Calculations on Cd substituting for Zr (Cd$_\text{Zr}$) in monoclinic ZrO$_2$ [P2$_1$/c] (substitution level 1/8) with mBEEF (remark: doubtful: it includes the strain energy of another functional's geometry) yield a substitution energy of 11.5 eV.

With GGA-PBEsol, we obtain for Sn substituting for Ti (Sn$_\text{Ti}$) in Hf$_5$TiN$_6$ [P-6m2] (substitution level 1/4) a density of states within about 0.4 eV of the Fermi level of 0.275 states/eV per atom.